DFT results

Crystal; System; Method; Lowest Hirshfeld spin population on one C atom; Highest Hirshfeld spin population on one C atom
gaseous C5F12⁻; doublet, much stretched, anion of: perfluoropentane; ωB97X-D3(BJ); 0.00; 0.45